r²SCAN predicts that Ba2NiB2O6 (space group C2/m) (remark: doubtful) has a hole effective mass (harmonic mean over directions) of 2.992 m0.

BEEF-vdW gives a sheet of TiMnS4 (space group P2/m) (2 layers) a cleaving energy of 0.23 J/m2.